PBEsol+SOC gives a Sc-for-Ti substitution in Ti2Gd2O7 pyrochlore (1 of 8 replaced) (remark: doubtful) a net spin magnetisation per cell of 54.64 Bohr magnetons, a largest atomic spin magnetic moment of 6.728 Bohr magnetons and a largest magnitude of the atomic orbital moment μ_L of 0.016 Bohr magnetons.
DFT-r2SCAN gives triclinic CdAgCuGeSTe3 (P1, triclinic) a mixing energy relative to Cu2CdGeSTe3 and Ag2CdGeSTe3 in the Cm structure of -0.721 meV/atom.
DFT-PBEsol gives Ta substituting for Os in double perovskite Ca2FeOsO6 (P21/c) (1 in 4) (remark: doubtful) a net spin magnetisation per cell of 11 Bohr magnetons and a largest atomic spin magnetic moment of 3.671 Bohr magnetons.
DFT-r2SCAN gives a neutral Mo vacancy (site 2 of 5) in orthorhombic Mo5W3N4 (Pmm2, orthorhombic) (24-site supercell, all Δμ = 0 relative to the elemental phases) a formation energy of 1.1 eV.